DFT results

r2SCAN with HSE06 band edges run on ordered Ga0.875Al0.125As (space group F-43m), O substituting for As, Wyckoff site 16e at 0.38, 0.38, 0.38, growth conditions giving the lowest defect formation energy finished: formation energy with Fermi level at valence band top (charge +1) = 3.05 eV, formation energy with Fermi level at valence band top (charge 0) = 3.71 eV, formation energy with Fermi level at valence band top (charge -1) = 4.53 eV
r²SCAN run on Hf3NbAl8 (10-11) (space group R3m), top layer a half layer of Al, then Hf, 3 Al and Nb finished: work function = 4.11 eV
r2SCAN with HSE06 band edges run on ordered AlAs0.5P0.5 (space group P-4m2), P antisite on the Al site, defect formation energy minimized over growth conditions finished: formation energy with Fermi level in mid gap = 1.85 eV
r²SCAN run on GeAt4O12 (space group P-1) finished: volume = 14.6 Å³/atom